Formula & Case & Method & Remark & Reaction enthalpy at 298 K [eV] \\
\hline
reaction RhH(PF3)4(g) → Rh(s) + 4 PF3(g) + 1/2 H2(g) & - & ωB97M(2) with measured sublimation enthalpies & the same calculation in ωB97M-V missed its lab check & 2.12 \\
reaction Ir(CH2CHCHCH2)Cp(g) + 18 HCOOH(g) → Ir(s) + 27 CO(g) + 29/2 H2(g) + 9 H2O(g) & - & ωB97M(2) with measured sublimation enthalpies & the same calculation in ωB97M-V missed its lab check & 15.57 \\
reaction Ru(EtCp)2(g) + 1/3 Si3H8(g) → RuSi(s) + 2 cyclo[C(CHCH3)CHCHCHCH](g) + 7/3 H2(g) & - & ωB97M-V with measured sublimation enthalpies and rev-vdW-DF2's formation energy of the solid & this method missed its lab check & 1.08 \\
reaction IrF6(g) + 8 Al(CH3)2Cl(g) → IrAl(s) + 4 Al(CH3)Cl2(g) + 3 Al(CH3)F2(g) + 9 CH3(g) & - & ωB97M(2) with measured sublimation enthalpies and rev-vdW-DF2's formation energy of the solid & the same calculation in ωB97M-V missed its lab check & -0.65 \\
the reaction MoH2(EtCp)2(g) + 7 N2H4(g) → Mo(s) + 14 HCN(g) + 17 H2(g) & - & ωB97M(2) with measured sublimation enthalpies & the same calculation in ωB97M-V missed its lab check & 11.53 \\
the reaction NbCl5(g) + 13/12 Si3H8(g) → NbSi2(s) + 5/4 SiCl4(g) + 13/3 H2(g) & - & CCSD(T) with measured sublimation enthalpies and rev-vdW-DF2's formation energy of the solid & - & -3.97 \\
W(CH3)6(g) + 2 SiH4(g) → WSi2(s) + 4 H2(g) + 6 CH3(g) & - & ωB97M(2) with measured sublimation enthalpies and rev-vdW-DF2's formation energy of the solid & the same calculation in ωB97M-V missed its lab check & 5.55 \\
the reaction Ni(CH2CHCH2)Cp(g) + SiH3CH3(g) → NiSi(s) + 9/5 CpH(g) + 13/5 H2(g) & - & ωB97M(2) with measured sublimation enthalpies and rev-vdW-DF2's formation energy of the solid & the same calculation in ωB97M-V missed its lab check & 0.81 \\
reaction Ru(CH2CHCH2)2(cod)(g) + 3 CH3CH(CH3)OH(g) → Ru(s) + 3 CH3C(CH3)O(g) + 14/3 CH3CHCH2(g) & cod: 1,5-cyclooctadiene & ωB97M(2) with measured sublimation enthalpies & the same calculation in ωB97M-V missed its lab check & 0.95 \\
the reaction Ti(CH3)Cl3(g) + 6 SiHCl3(g) → TiSi2(s) + SiCl3CH3(g) + 3 SiCl4(g) + 6 HCl(g) & - & ωB97M(2) with measured sublimation enthalpies and rev-vdW-DF2's formation energy of the solid & the same calculation in ωB97M-V missed its lab check & 2.82 \\
the reaction Ni(acac)2(g) + 4 SiH2I2(g) → NiSi2(s) + 2 CH3C(O)CHCCH2(g) + 2 SiI2(g) + H2(g) + 2 H2O(g) + 4 HI(g) & acac: acetylacetonate & CCSD(T) with measured sublimation enthalpies and rev-vdW-DF2's formation energy of the solid & - & 7.07 \\
the reaction Ni(PF3)4(g) + Al(C2H5)3(g) → NiAl(s) + 4 PF3(g) + 3 C2H4(g) + 3/2 H2(g) & - & CCSD(T) with measured sublimation enthalpies and rev-vdW-DF2's formation energy of the solid & - & 2.83 \\
reaction 2 Al(CH3CH(CH2)CH3)3(g) + 1/2 [RhCl(PF3)2]2(g) → RhAl(s) + Al(CH3CH(CH2)CH3)2Cl(g) + 4 CH3C(CH2)CH3(g) + 2 PF3(g) + 2 H2(g) & - & CCSD(T) with measured sublimation enthalpies and rev-vdW-DF2's formation energy of the solid & - & 0.10 \\
reaction Ti(C6H6)2(g) + 6 AlH(CH3)2(g) → TiAl(s) + 5 Al(CH3)3(g) + 3/2 C6H6(g) & - & CCSD(T) with measured sublimation enthalpies and rev-vdW-DF2's formation energy of the solid & - & -4.29 \\
reaction Pt(MeCp)(CH3)3(g) + 1/3 Si3H8(g) → PtSi(s) + cyclo[C(CH2)CHCHCHCH](g) + 3/2 C2H4(g) + 10/3 H2(g) & - & ωB97M(2) with measured sublimation enthalpies and rev-vdW-DF2's formation energy of the solid & the same calculation in ωB97M-V missed its lab check & -0.18 \\
reaction MoCl5(gas) + 13/12 Si3H8(gas) ⟶ MoSi2(solid) + 5/4 SiCl4(gas) + 13/3 H2(gas) & - & CCSD(T) with measured sublimation enthalpies and rev-vdW-DF2's formation energy of the solid & - & -7.20 \\
reaction 5 TaF5(g) + 37/8 Si2Cl6(g) + 111/8 H2(g) → Ta5Si3(s) + 25/4 SiF4(g) + 111/4 HCl(g) & - & ωB97M(2) with measured sublimation enthalpies and rev-vdW-DF2's formation energy of the solid & the same calculation in ωB97M-V missed its lab check & 8.64 \\
reaction 3 Rh(acac)(CO)2(g) + 2 Si2H6(g) → Rh3Si4(s) + 3 CH3CCH(g) + 3 CH2CO(g) + 6 CO(g) + 9/2 H2(g) + 3 H2O(g) & acac: acetylacetonate & ωB97M(2) with measured sublimation enthalpies and rev-vdW-DF2's formation energy of the solid & the same calculation in ωB97M-V missed its lab check & 4.65 \\
reaction Ti(CH3CH(CH3)O)4(g) + 3 Al(CH3CH(CH2)CH3)3(g) → Al3Ti(s) + 9 CH3C(CH2)CH3(g) + 4 CH3C(CH3)O(g) + 13/2 H2(g) & - & ωB97M-V with measured sublimation enthalpies and rev-vdW-DF2's formation energy of the solid & this method missed its lab check & 10.70 \\
reaction CoCp(CO)2(g) + 2 SiH3CH3(g) → CoSi2(s) + 7/2 C2H2(g) + 2 CO(g) + 5 H2(g) & - & ωB97M-V with measured sublimation enthalpies and rev-vdW-DF2's formation energy of the solid & this method missed its lab check & 6.67 \\
reaction TaCp(CO)4(g) + Si2H6(g) → TaSi2(s) + 5/2 C2H4(g) + 4 CO(g) + 1/2 H2(g) & - & ωB97M(2) with measured sublimation enthalpies and rev-vdW-DF2's formation energy of the solid & the same calculation in ωB97M-V missed its lab check & 0.98 \\
the reaction 2 Ru(chd)(CO)3(g) + 3 SiH4(g) → Ru2Si3(s) + 2 C6H6(g) + 6 CO(g) + 8 H2(g) & chd: 1,3-cyclohexadiene & ωB97M-V with measured sublimation enthalpies and rev-vdW-DF2's formation energy of the solid & this method missed its lab check & -1.40 \\
reaction 3 MoO2Br2(g) + 10 SiCl4(g) + 20 H2(g) → Mo3Si(s) + 3 SiBr2(g) + 6 SiO(g) + 40 HCl(g) & - & CCSD(T) with measured sublimation enthalpies and rev-vdW-DF2's formation energy of the solid & - & 35.87 \\
reaction Ti(CH3CH(CH3)O)4(g) + 2 Al(N(CH3)2)3(g) → TiAl2(s) + 4 CH3CHCH2(g) + 2 CH3NCH2(g) + 4 HCN(g) + 4 CO(g) + 13 H2(g) & - & ωB97M-V with measured sublimation enthalpies and rev-vdW-DF2's formation energy of the solid & this method missed its lab check & 21.41 \\
reaction Co(iPr-dad)2(g) + SiH3CH3(g) → CoSi(s) + 2 CH3CH(CH3)NCCHNC(CH3)CH3(g) + 1/2 C2H4(g) + 4 H2(g) & iPr-dad: 1,4-diisopropyl-1,4-diazabutadiene & ωB97M(2) with measured sublimation enthalpies and rev-vdW-DF2's formation energy of the solid & the same calculation in ωB97M-V missed its lab check & 3.39 \\
reaction 6 Al(CH3CH(CH2)CH3)3(g) + 1/2 [ScBr3]2(g) → Al3Sc(s) + 3 Al(CH3CH(CH2)CH3)2Br(g) + 12 CH3C(CH2)CH3(g) + 6 H2(g) & - & ωB97M(2) with measured sublimation enthalpies and rev-vdW-DF2's formation energy of the solid & the same calculation in ωB97M-V missed its lab check & 7.87 \\
reaction 11 Al(C2H5)3(g) + 2 Ta(CH3)3Cl2(g) → Ta2Al(s) + 6 Al(C2H5)2(CH3)(g) + 4 Al(C2H5)2Cl(g) + 13/2 C2H4(g) + 13/2 C2H6(g) & - & CCSD(T) with measured sublimation enthalpies and rev-vdW-DF2's formation energy of the solid & - & -3.53 \\
reaction 3 Ir(EtCp)(cod)(g) + 10 SiH3Cl(g) → Ir3Si5(s) + 3 cyclo[C(CHCH3)CHCHCHCH](g) + 3 CHCCCH(g) + 5 SiCl2(g) + 6 C2H2(g) + 51/2 H2(g) & cod: 1,5-cyclooctadiene & CCSD(T) with measured sublimation enthalpies and rev-vdW-DF2's formation energy of the solid & - & 31.42 \\